{"compound": "monolayer of NbOCl₂ isostructural with NbOI₂", "system": "at +4% strain along the metal-oxygen chain axis with the other axis held, relaxed from a polar start", "method": "r2SCAN meta-GGA", "remark": "the same calculation in r2SCAN+rVV10 missed its lab check", "polar displacement of the metals along the metal-oxygen chain axis [Å]": 0.248}